Simulation summary

1. LaCu2F6 (space group C2/m, #12), (110) slab, 7.4 Å thick layer: r²SCAN nearest-neighbor distance averaged over all atoms 2.007 Å, slab thickness d between the centres of the outermost atoms 5.945 Å, closest atom–atom distance 1.892 Å
2. YGaGe (space group P3m1, #156), neutral Ge vacancy defect (VGe), 24-atom simulation cell, with respect to the elemental phases: PET-OMat-S (machine-learned potential) E_form 0.40 eV
3. Hf2PdNiSi2 (space group R3m, #160): HISS K0 167 GPa
4. Zr8Ga3Co (space group P422, #89): MACE-MPA-0 (machine-learned potential) K0 95 GPa